Computed values

Formula; Space group; Case; Method; Nearest-neighbor As-B distance (charge state -3) [Å]
h-BN; P63/mmc; interstitial As; r2SCAN+rVV10; 2.07